Computed values

Crystal	Symmetry	Method	Electron band mass [mₑ]
Ca2SnTe3	Immm	r2SCAN+rVV10+SOC	0.13
In8Te2Se3S3	Cm	MS1	0.13